First-principles data

When Ni6Zn2B (No. 225) is calculated with r2SCAN+rVV10, the shear modulus is 66 GPa and the elastic modulus (E) is 180 GPa.
We ran r2SCAN on A15 Nb3Al (Pm-3n) and found that its shear modulus is 34 GPa and its elastic modulus (E) is 95 GPa.
When Zr6C2N (No. 136) is calculated with r2SCAN, the shear modulus is 94 GPa and the elastic modulus (E) is 238 GPa.
When SnGe3O8 (P3221) is calculated with r2SCAN, the shear modulus is 18 GPa and the elastic modulus (E) is 46 GPa.
We ran r2SCAN on PtSnSi (No. 166) and found that its shear modulus is 25 GPa and its elastic modulus (E) is 68 GPa.
We ran r2SCAN on HfNbC (No. 31) and found that its shear modulus is 108 GPa and its elastic modulus (E) is 277 GPa.
When In2GaSb3 (I-4m2) is calculated with r2SCAN+rVV10, the shear modulus is 25 GPa and the elastic modulus (E) is 65 GPa.
When Sc2V2C3 (No. 12) is calculated with r2SCAN+rVV10, the shear modulus is 131 GPa and the elastic modulus (E) is 313 GPa.